Computed values

| Compound | Case | Method | Remark | Result |
|---|---|---|---|---|
| wurtzite-type BeO with zinc substituted on 25% of the cation sites | stress-free, one quasi-random Be36Zn12O48 cell, uniform polarization reversal through the layered hexagonal structure | r²SCAN | not checked against measurements | polarization switching barrier 245.4 meV per formula unit; reaction energy of polarization switching, E_final − E_initial, without dopant rearrangement 2.6 meV per formula unit |
| vacancy-compensated Ca-doped Pca2₁ HfO2, Ca on 6.25% of cation sites and vacancies on 3.12% of O sites | (001) film at +2% biaxial strain, one quasi-random Hf30Ca2O62 cell, uniform polarization reversal with the polar and spacer layers swapping roles | LDA | not checked against measurements | polarization switching barrier 41.2 meV per formula unit; reaction energy of polarization switching, E_final − E_initial, without dopant rearrangement 35.2 meV per formula unit; P_s = ΔP/2 along the c axis 43.0 μC/cm² |
| Hf0.5Zr0.5O2 (polar orthorhombic, No. 29) doped with La on 6.25% of cation sites and Cl on 3.12% of anion sites | stress-free, one quasi-random Hf15Zr15La2O62Cl2 cell, uniform polarization reversal with oxygen crossing the cation planes, through Pbcm | HSE06 on r2SCAN+rVV10 geometries | not checked against measurements | polarization switching barrier 126.6 meV per formula unit |
| wurtzite Zn0.67Mg0.33O with Hf on 4.17% of the cation sites and compensating vacancies on 4.17% of the cation sites | stress-free, one quasi-random Zn28Mg16Hf2O48 cell, uniform polarization reversal through the layered hexagonal structure | GGA-PBEsol | not checked against measurements | polarization switching barrier 23.2 meV per formula unit; reaction energy of polarization switching, E_final − E_initial, without dopant rearrangement -2.0 meV per formula unit; P_s = ΔP/2 along the c axis 66.2 μC/cm² |
| o-HfO2 (Pca21) with 12.5 cation % Y filled layer by layer into adjacent cation planes stacked along [001] and compensating vacancies at 3.12% of the O positions | stress-free, Hf28Y4O62 cell, uniform polarization reversal through the tetragonal structure | r²SCAN | not checked against measurements; a more distorted form of the stress-free polar phase is lower | polarization switching barrier 36.4 meV per formula unit; reaction energy of polarization switching, E_final − E_initial, without dopant rearrangement 10.8 meV per formula unit |
| vacancy-compensated Sr-doped Pca2₁ HfO2, Sr on 6.25% of cation sites and vacancies on 3.12% of O sites | (001) film at -2% biaxial strain, one quasi-random Hf30Sr2O62 cell, uniform polarization reversal with the polar and spacer layers swapping roles | r2SCAN+rVV10 | not checked against measurements | polarization switching barrier 86.5 meV per formula unit; reaction energy of polarization switching, E_final − E_initial, without dopant rearrangement 70.1 meV per formula unit; P_s = ΔP/2 along the c axis 52.0 μC/cm² |
| wurtzite-type AlN with magnesium substituted on 16.7% and hafnium on 16.7% of the cation sites | (0001) film at 0% biaxial strain, one quasi-random Al32Mg8Hf8N48 cell, uniform polarization reversal through the layered hexagonal structure | GGA-PBEsol | not checked against measurements | polarization switching barrier 222.7 meV per formula unit; reaction energy of polarization switching, E_final − E_initial, without dopant rearrangement -6.1 meV per formula unit; P_s = ΔP/2 along the c axis 115.2 μC/cm² |
| polar orthorhombic (Pca21) Hf0.5Zr0.5O2 with Ti on 12.5% of the cation sites | (111) film at 0% biaxial strain, one quasi-random Hf14Zr14Ti4O64 cell, uniform polarization reversal through the tetragonal structure | GGA-PBEsol | not checked against measurements; the tetragonal structure is distorted | polarization switching barrier 50.7 meV per formula unit; reaction energy of polarization switching, E_final − E_initial, without dopant rearrangement 2.8 meV per formula unit; P_s = ΔP/2 along the c axis 54.4 μC/cm² |
| cation-codoped polar orthorhombic ZrO2 containing Sr (6.25% of cation sites) and Nb (12.5% of cation sites) | stress-free, one quasi-random Zr26Nb4Sr2O64 cell, uniform polarization reversal through the tetragonal structure | GGA-PBEsol | not checked against measurements; the tetragonal structure is distorted | polarization switching barrier 27.9 meV per formula unit; reaction energy of polarization switching, E_final − E_initial, without dopant rearrangement -15.0 meV per formula unit; P_s = ΔP/2 along the c axis 50.9 μC/cm² |
| polar Pca2₁ orthorhombic ZrO2 | (101) film at -1% biaxial strain, uniform polarization reversal with oxygen crossing the cation planes, through Pbcm | HSE06 on r2SCAN+rVV10 geometries | not checked against measurements | polarization switching barrier 156.7 meV per formula unit |
| cation-codoped polar orthorhombic Hf0.5Zr0.5O2 containing Y (6.25% of cation sites) and Ta (6.25% of cation sites) | (001) film at -2% biaxial strain, one quasi-random Hf14Zr14Y2Ta2O64 cell, uniform polarization reversal with oxygen crossing the cation planes, through Pbcm | HSE06 on r2SCAN+rVV10 geometries | not checked against measurements | polarization switching barrier 151.9 meV per formula unit |
| S-for-anion substituted Pca21 HfO2, 6.25% of the anion sites | stress-free, Hf32O60S4 cell, lowest unconstrained path found for polarization reversal in 32 formula units | r2SCAN+rVV10 | not checked against measurements | polarization switching barrier 30.1 meV per formula unit |
| cation-codoped polar orthorhombic HfO2 containing La (6.25% of cation sites) and Nb (6.25% of cation sites) | (001) film at +2% biaxial strain, one quasi-random Hf28La2Nb2O64 cell, uniform polarization reversal with the polar and spacer layers swapping roles | GGA-PBEsol | not checked against measurements | polarization switching barrier 9.5 meV per formula unit; reaction energy of polarization switching, E_final − E_initial, without dopant rearrangement -3.2 meV per formula unit; P_s = ΔP/2 along the c axis 43.9 μC/cm² |
| vacancy-compensated Gd-doped Pca2₁ HfO2, Gd on 6.25% of cation sites and vacancies on 1.56% of O sites | (001) film at 0% biaxial strain, one quasi-random Hf30Gd2O63 cell, uniform polarization reversal with oxygen crossing the cation planes, through Pbcm | r2SCAN+rVV10 | not checked against measurements | polarization switching barrier 161.9 meV per formula unit; reaction energy of polarization switching, E_final − E_initial, without dopant rearrangement 3.8 meV per formula unit; P_s = ΔP/2 along the c axis 67.0 μC/cm² |